Formula, Theory, new Si–S bond length in the first product [Å], Mayer bond order of the first product's new silicon–sulfur bond, Hirshfeld atomic charge of silicon in product 1 [e], H–N internuclear separation for the new bond in the second-listed product [Å], Mayer bond order of the second product's new hydrogen–nitrogen bond
homogeneous gas-phase protolytic reaction between SiH3N(CH3)2 and CH3SH producing SiH3SCH3 and HN(CH3)2, ωB97X-D3(BJ), 2.12, 1.14, 0.28, 1.01, 0.98